DFT results

* SnSe, sheet: MS2 CBM depth below vacuum 3.6 eV
* monoclinic H₄FeNiO₄ in P2/m: LDA formation energy from the elements -1.2 eV/atom